Simulation summary

LDA predicts that a neutral missing arsenic atom (VAs) (site 2 of 6) in GaAl6PAs6 (R3m, No. 160) (calculated in a cell of 42 atoms) (remark: doubtful: the moment doesn't fit the electron count, so bands are partly filled on this k-mesh) has a net spin moment of the cell of 0.644 μB and a largest spin moment on one atom of 0.053 μB.